Simulation summary

Ir₃Ge [I4/mcm] | PBEsol | bulk elastic modulus: 312 GPa